rev-vdW-DF2 predicts that a 4-monolayer WS2 film with an AbA BaB AcA CaC layer arrangement (stacking notation starts at the bottom, capitals mark anions) (remark: not checked against measurements) has a distance between neighboring atomic planes at the interface of layers 1 and 2 from the bottom of 3.056 Å, a distance between neighboring atomic planes at the interface of layers 2 and 3 from the bottom of 3.050 Å and a distance between neighboring atomic planes at the interface of layers 3 and 4 from the bottom of 3.056 Å. rev-vdW-DF2 predicts that a 5-layer WSe2 slab with the stacking sequence AbA-BaB-AcA-BaB-AbA (stacking notation starts at the bottom, capitals mark anions) (remark: not checked against measurements) has a distance between neighboring atomic planes at the interface of layers 1 and 2 from the bottom of 3.177 Å, a distance between neighboring atomic planes at the interface of layers 2 and 3 from the bottom of 3.186 Å, a distance between neighboring atomic planes at the interface of layers 3 and 4 from the bottom of 3.186 Å and a distance between neighboring atomic planes at the interface of layers 4 and 5 from the bottom of 3.177 Å.